rhombohedral Sc<sub>3</sub>Bi<sub>2</sub>N<sub>2</sub> (space group R-3m)
functional: r2SCAN
ΔE<sub>f</sub>: -1.40 eV atom⁻¹

orthorhombic Hf<sub>8</sub>N(021) surface (space group Pnnm)
functional: r2SCAN
work function: 3.44 eV

hexagonal AgAl<sub>3</sub> (space group P6<sub>3</sub>/mmc)
functional: r²SCAN+rVV10
theoretical E<sub>g</sub>: 0.00 eV

Ge15P8Te3Se (space group Pm-3n), face: (1 0 0)
functional: r²SCAN+rVV10
remark: with most of the surface rearranged
area fraction of {100} facets in the Wulff shape: 11 %

orthorhombic Hg<sub>3</sub>Zn<sub>2</sub>Be<sub>5</sub>Te<sub>10</sub> (space group C222)
functional: r2SCAN
theoretical E<sub>g</sub>: 1.58 eV

Li2CuI3 (space group Cmc21)
functional: r2SCAN
ΔE<sub>f</sub>: -0.98 eV atom⁻¹

monoclinic Al<sub>3</sub>(NH)(NH<sub>2</sub>)N<sub>2</sub> (space group P2<sub>1</sub>)
functional: HSE06
theoretical minimum vertical gap between the valence and conduction bands: 4.87 eV

orthorhombic Cu<sub>2</sub>Cd<sub>2</sub>Zn<sub>5</sub>GeS<sub>10</sub> (space group Pmm2)
functional: r²SCAN+rVV10
cell volume per atom: 20.0 Å³ per atom

tetragonal Hf<sub>6</sub>Pd<sub>8</sub>Al<sub>3</sub>Sn<sub>3</sub> (space group P-4m2)
functional: r2SCAN
calculated density: 10.34 g/cm3
energy above the lowest-energy combination of other phases: 35 meV atom⁻¹
atomisation energy per atom: 5.34 eV atom⁻¹
total density of states (TDOS) at E<sub>F</sub>: 0.38 per eV per atom

trigonal LiCaZnSiC<sub>6</sub> (space group P3m1)
functional: r2SCAN
net magnetization: 0.00 μB per atom

monoclinic zirconium molybdate (space group C2/c)
functional: HSE06
theoretical E<sub>g</sub>: 4.06 eV

CuTiS2 (space group R3m)
functional: r²SCANh
maximum on-site magnetic moment: 0.70 Bohr magnetons
magnetic polarization J: 0.00 T
magnetic energy difference ΔE = E<sub>other</sub> − E<sub>FM</sub> (lowest-energy other order): -8 meV per magnetic atom

hexagonal K<sub>5</sub>PS(20-21) surface (space group P6<sub>3</sub>/mmc)
functional: r²SCAN+rVV10
remark: perhaps lowered by a distortion
surface energy σ: 0.31 J/m^2

tetragonal Ba<sub>2</sub>RhO<sub>4</sub> (space group I4/mmm)
functional: r2SCAN
incompressibility: 119 GPa

cubic Pd<sub>4</sub>HgSb<sub>12</sub>(301) surface (space group Im-3)
functional: r²SCAN+rVV10
surface energy σ: 0.79 J/m^2

stannite-type copper zinc germanium selenide
functional: HSE06
theoretical E<sub>g</sub>: 0.88 eV
experiment: Cu2ZnGeSe4 (phase not stated): band gap 1.6 eV (direct)